DFT results

According to HSE06, a neutral O interstitial (O_i) in Bi1 Sn3 Te4 [R-3m, No. 166] (32-atom cell, from the pure elements) (remark: doubtful: it includes the strain energy of another functional's geometry) has a formation enthalpy of -1.47 eV. According to BEEF-vdW, a neutral Cu-site vacancy (VCu) in Cu2 Ga1 Hf2 [P4/mbm, No. 127] (30-atom cell, from the pure elements) (remark: doubtful: it includes the strain energy of another functional's geometry) has a formation enthalpy of 1.02 eV. According to HSE06, a neutral Ge vacancy (site 2 of 2) in YGe2TaO8 [I-4] (24-atom cell, from the pure elements) has a formation enthalpy of 10.97 eV. According to N12, neutral antisite Ca on the Ag sublattice (CaAg) in Ag2 Ca3 Zn7 [C2/m, No. 12] (36-atom cell, from the pure elements) (remark: doubtful: it includes the strain energy of another functional's geometry) has a formation enthalpy of 0.79 eV.